Computed values

Within GGA-PBEsol, tetragonal Cs2TiClBr5 in I4mm is found to have a theoretical band gap E_g of 1.48 eV.